Calculated properties

amorphous InGaZnO4 with a low mass density of 5.24 g cm⁻³, In atom (bonded to 5 O at 2.04 to 2.35 Å), melt-quench model no. 7, without defects by HSE06 on r2SCAN geometries (remark: such values missed their lab check, which had only other elements; a learned potential made the glass) -> C_Q(¹¹⁵In) 247 MHz